We ran LDA on trigonal Cr2Mo2CN3 (P-3m1) (remark: doubtful: it includes the strain energy of another functional's geometry) and found that its energy relative to the P3m1 ordering is -0.008 meV atom⁻¹.